Calculated properties

When Al-site Ru in AlOs (Pm$\bar{3}$m) (element-rich limits at μ$_i$ = μ$_i$(pure element) or where a vacancy formation energy reaches zero, other compounds neglected) is calculated with RPBE on r2SCAN geometries (remark: not checked against measurements), the solution energy (Os-rich, Ru from bulk Ru) is 1.13 eV and the solution energy (Al-rich, Ru from bulk Ru) is 1.85 eV.

When N$_2$ on hydroxylated wurtzite-phase ZnO(0001) carrying 5.6 μ-OH groups per nm² (0.92 intact molecules per nm²) is calculated with r2SCAN+rVV10 (remark: the slab has an unscreened polarization field), the shortest nonbonded distance from adsorbate N to surface Zn is 3.33 Å and the largest change in N-N bond length on adsorption is 0.002 Å.

When C on Si's site next to a vacancy of Ge in zinc-blende SiGe (F-43m) (an ordered alloy, net spin 0 μB at charge 0 and 1 μB at charge -1) is calculated with r2SCAN meta-GGA (remark: the same atoms are lower as another defect; the spin is unsure; may be a broken-symmetry spin state; such values missed their lab check), the effective phonon energy (charge 0, along the 0/-1 configuration coordinate) is 12 meV and the effective phonon energy (charge -1, along the 0/-1 configuration coordinate) is 15 meV.

When the reaction Rh(EtCp)(cod)* + O* → Rh(EtCp)* + cyclo[CH(O)CH2CH2CHCHCH2CH2CH]* on Rh(100) (cod: 1,5-cyclooctadiene) is calculated with harmonic transition-state theory on rev-vdW-DF2 (remark: this method missed its lab check on barriers; only an estimate, as no saddle converged), the log10 of the backward rate constant in s⁻¹ (300 °C, per site at unit coverages) is -28.4.

When the reaction SiH2Cl2* → SiH2Cl* + Cl* on Ru/Si-terminated CsCl-type RuSi(110) precovered with 12.3 O per nm² (0.97 nm² cell) is calculated with r2SCAN+rVV10//rev-vdW-DF2 (remark: the same calculation in rev-vdW-DF2 missed its lab check on clean surfaces' barriers; the surface itself rearranges; it may split as it lands; the layer has a lower arrangement that the search missed; the layer rearranges into a higher form than its reference, and a lower one may exist; the search may have missed a lower arrangement of the layer; may include a further rebuilding of the surface; only an estimate, as no saddle converged), the activation barrier from the adsorbed reactant is 1.95 eV.

When tin dioxide (SnO$_2$) (P4$_2$/mnm) (rutile structure, uniaxial tensile stress along [001]) is calculated with RPBE (remark: not checked against measurements; in r2SCAN an instability sets in before the peak), the engineering tensile strain at the peak stress is 27.5 %.

When interstitial W in monoclinic HfO2 (P21/c) (net spin 1 μB at charge +1 and 0 μB at charge 0) is calculated with HISS + one-dimensional multiphonon theory with HSE06 coupling (remark: the spin is unsure; other routes probably dominate; such values missed their lab check badly, and real capture can be far faster), the direct multiphonon capture cross-section at 300 K (electron capture at charge +1) is 5.6e-15 cm².

When the •Si≡Si3 defect near the HfO$_2$/Si(001) interface (0.7 Å into the Si from interface 2, the lower (001) face of Si against HfO2, total charge 0, reaction: Si-Cl + H2O → Si-OH + HCl) is calculated with HISS (remark: one path at one site in one model; an end point may not be fully relaxed; not checked against measurements), the energy of the initial state relative to the neutral passivated site alone and H2O in the gas is 0.53 eV and the energy of the transition state relative to the neutral passivated site alone and H2O in the gas is 1.54 eV.

When an O atom (bonded to 3 In and 1 Zn; 3.09 Å from the defect) at interstitial H (charge +1; as a hydroxyl; nearest metals In at 2.4 Å, In at 2.4 Å, Ga at 2.4 Å, Zn at 2.6 Å and Zn at 3.2 Å) in amorphous In-Ga-Zn oxide (In:Ga:Zn = 3:1:2) is calculated with HSE06 on r2SCAN geometries (remark: such values missed their lab check; a learned potential made the glass), the quadrupole coupling C_Q of ¹⁷O is -1.15 MHz.

When an O atom (bonded to 2 In and 1 Ga; 3.12 Å from the defect) at interstitial H (charge -1; as a hydroxyl; nearest metals Zn at 2.4 Å, In at 2.7 Å, In at 3.1 Å, Ga at 3.1 Å and Ga at 3.2 Å) in amorphous InGaZnO_x (In/Ga/Zn molar ratio 4/1/1) is calculated with HSE06 on r2SCAN geometries (remark: such values missed their lab check; a learned potential made the glass; it may ionize in a larger cell; metals trap two of the electrons, and in HSE06 such forms are almost never as stable as charge +1; includes a lasting rearrangement of the glass), the quadrupole coupling C_Q of ¹⁷O is 6.27 MHz.

When an ordered monolayer of the amine C8H19N (R-NH2 → RNH2*, R = octyl) on bare WC(0001), ending in W (molecules packed at 5.47 per nm², 2 to a cell) is calculated with BEEF-vdW on rev-vdW-DF2 geometries (remark: not checked against measurements), the reaction energy per molecule (from the uncoated surface and the gas, negative if favourable) is -1.01 eV and the work function of the uncoated surface is 5.09 eV.

We ran HSE06 hybrid DFT on Al-site Pd in alpha-alumina (R$\bar{3}$c) (charge -1, spin 1, about C3 symmetry, nucleus: Al with 6 O at 1.84 to 2.01 Å, 2.8 Å from the atom with the most spin, mean of 3 alike) and found that its quadrupole coupling eQVzz/h of ²⁷Al is -1.69 MHz, its field-gradient asymmetry η is 0.59, its net spin on the atom (in its Voronoi cell) is -0.003 electrons, its net s spin on the atom (in its PAW sphere) is -0.001 electrons, its net p spin on the atom (in its PAW sphere) is -0.001 electrons and its net d spin on the atom (in its PAW sphere) is -0.001 electrons.

When the band of the rock of CH3 bonded to Si (mixed with the antisymmetric Si-C stretch of CH3 bonded to Si; the 2nd highest in wavenumber of 3 such; 2 modes per cell) at the reacting site after the step SiMe3(NMe2) → SiMe3* + NMe2* on bare Ag(111) (1.2 nm² cell) is calculated with r2SCAN+rVV10 (remark: such values missed their lab check in r2SCAN+rVV10; the product may have lower forms), the harmonic wavenumber of the band's lowest mode is 723 cm-1 and the harmonic wavenumber of the band's highest mode is 732 cm-1.

We ran PBEsol on r2SCAN geometries on vanadium-site Rh in vanadium nitride (VN) (P$\bar{6}$m2) (element-rich limits at μ$_i$ = μ$_i$(pure element) or where a vacancy formation energy reaches zero, other compounds neglected) (remark: not checked against measurements) and found that its solution energy (V-rich, Rh from bulk Rh) is 4.51 eV and its solution energy (N-rich, Rh from bulk Rh) is 1.75 eV.

We ran G0W0@ωB97X-D3(BJ)//ωB97X-D3(BJ) on gaseous FeCp(OH) (name: (cyclopentadienyl)(hydroxo)iron) (remark: not checked against measurements) and found that its binding energy of occupied level 7 (counted from the highest, with levels of like energy grouped) is 10.8 eV, its binding energy of occupied level 8 (counted from the highest, with levels of like energy grouped) is 11.1 eV, its binding energy of occupied level 9 (counted from the highest, with levels of like energy grouped) is 11.7 eV, its binding energy of occupied level 10 (counted from the highest, with levels of like energy grouped) is 11.8 eV, its binding energy of occupied level 11 (counted from the highest, with levels of like energy grouped) is 12.8 eV and its binding energy of occupied level 12 (counted from the highest, with levels of like energy grouped) is 13.3 eV.

When a W atom (in F5W; bonded to 5 F, and to O of the surface) of the adsorbed product of the step O-H* + WF6 → O-WF5* + HF on α-quartz SiO2(10-10) with 7.6 vicinal silanols per nm² (coverage 0.76 per nm²) is calculated with PBEsol ΔSCF on r2SCAN+rVV10 geometries (remark: its lab check passed, but had no case like this; its calibration, in a metal, may not carry over; the product may have lower forms; less sure, as electrons probably drifted into a level that the hole pulls down; functionals disagree widely; less sure for a transition metal in a compound), the core-level W 4f7/2 binding energy (from the vacuum level of the adsorbate-free surface, calibrated to one measured line) is 43.32 eV.